Al3GaC2O2 (Fmm2) (under uniaxial strain of +0.8% in the [010] direction) was studied in AM05 (remark: doubtful), where its mean electronic relative permittivity equals 5.784 and its long-wavelength refractive index (mean over directions) equals 2.405.
Within rVV10, Ge2LaNbO6 (R3) is found to have a lowest optical phonon at the zone centre (negative if imaginary) of -30.95 cm⁻¹.
Within DFT-LDA, MgGe2Zn2O5 (R3m) (remark: doubtful: the gap is so narrow that the bands may be inverted) is found to have a mean electron effective mass of 0.84 m_e.
ZrTaAlC (P-3m1) was studied in HSE12 (remark: doubtful: it includes the strain energy of another functional's geometry), where its energy relative to the P63mc structure equals 40.39 meV/atom.
Within GGA-PBEsol, MnVCo6Ga4 (C2/m) is found to have a formation energy of -0.28 eV/atom.
Within GGA-PBEsol, Y4SbAs3 (Pm-3m) is found to have a volume of 25.0 Å³/atom.
Y2Ni2Ga (Immm) (-1.5% biaxial strain in the (001) plane) was studied in r²SCAN, where its density of states within about 0.2 eV of the Fermi level equals 0.648 states/eV per atom, its energy relative to the unstrained cell equals 3.480 meV/atom and its mean in-plane stress, positive in tension equals -2.141 GPa.
Within HSE, AcScTeO6 (P312) (under uniaxial strain of +1% in the [0001] direction) is found to have a mean transverse strain of -0.241 %.
Within BEEF-vdW, TaNb2Ti2N5 (P3m1) is found to have a density of states within about 0.2 eV of the Fermi level of 0.537 states/eV per atom.
MgPtPdSn (Pmmm) was studied in GGA-PBEsol (remark: without LO-TO splitting), where its highest zone-center phonon frequency equals 262 cm-1.
Heusler MgNi2In was studied in GGA-PBEsol (remark: without LO-TO splitting), where its highest zone-center phonon frequency equals 287 cm-1.
Within GGA-PBEsol, TaSi (I41md) (remark: without LO-TO splitting) is found to have a highest zone-center phonon frequency of 394 cm-1.
Ga3AlSb3As (Cm) was studied in MACE-MPA-0 (machine-learned potential), where its volume equals 28.2 Å³/atom.
Within AM05, Sc6As2PSe3 (C2/m) is found to have a density of states within about 0.4 eV of the Fermi level of 0.396 states/eV per atom.
Within vdW-DF3-opt2, VCo (Cmmm) is found to have a calculated band gap of 0.00 eV.
Within MACE-MPA-0 (machine-learned potential), Ru3Ni2Al5 (P2/m) (remark: without LO-TO splitting) is found to have a highest zone-center phonon frequency of 386 cm-1.